r²SCAN+rVV10 gives a surface Hf atom (bonded to 6 O, and to F of the adsorbate; 1.3 Å below the adsorbate-free surface's top heavy atom) beside reacted CF2 (split into CF (on Hf and O) and F (on Hf)) on HfO2(-111) (monoclinic, clean surface) (surface coverage 0.76 nm⁻²) (remark: other products may be lower) a Hf-O bond length (min) of 2.09 angstrom, a max. Hf-O bond distance of 2.30 angstrom and a length of the Hf-F bond to the adsorbed species of 1.94 angstrom.